First-principles data

Y3Ni2Cu (P4/mmm)
functional: SCAN
remark: doubtful: it includes the strain energy of another functional's geometry
E_f: -0.35 eV per atom

Nb2CN (P3m1)
functional: PBEsol
volume: 13.4 Å3/atom

MgHg2STe2 (P3m1)
functional: r²SCAN
remark: doubtful: two programs disagree under PBEsol
κL,c(300 K): 0.434 W/(m K)

SrAl4O7 (strontium dialuminate) (C2/c)
functional: SCAN+rVV10
theoretical Eg: 4.37 eV
experimental value: SrAl4O7 (C2/c): optical gap = 5.11 eV (powder, doped with 15% Dy3+, combustion synthesis, UV absorption)

MgZnO2 (P4/nmm), -3% biaxial strain in the (001) plane, other dimensions held
functional: rigid-ion Morse (force field)
E_strained − E_unstrained: 25.18 meV atom⁻¹
average in-plane normal stress (+ tensile, − compressive): -16.00 GPa

W2Ru3Ir3 (P-6m2)
functional: PET-OMat-S (machine-learned potential)
Hill shear modulus: 178.9 GPa
isotropic Young's modulus in the Voigt–Reuss–Hill (VRH) scheme: 450.9 GPa
elastic stiffness c11: 552.7 GPa
elastic stiffness c12: 189.1 GPa
elastic stiffness c13: 180.7 GPa
elastic stiffness c33: 616.2 GPa

CuGa5O8 (F-43m)
functional: MACE-MPA-0 (machine-learned potential)
longitudinal acoustic velocity (polycrystalline average): 6.444 km s⁻¹
polycrystalline shear wave velocity: 3.342 km s⁻¹
Debye temperature from elastic constants: 504.6 K

hexagonal close-packed strontium
functional: LDA
near-Fermi-level density of states (DOS, window half-width ≈ 0.2 eV): 1.355 states/eV per atom
mean carrier speed at the Fermi energy: 2.153 10⁵ m/s
Hill shear modulus: 6.15 GPa
isotropic Young's modulus in the Voigt–Reuss–Hill (VRH) scheme: 15.98 GPa
total energy with respect to the face-centered cubic phase: 2.39 meV atom⁻¹
ν_VRH: 0.299
experimental value: Sr (fcc, Fm-3m): shear modulus = 6.08 GPa (298 K, annealed), Young's modulus = 16 GPa; Sr (α (A1), Fm-3m): Poisson's ratio = 0.28 (298 K)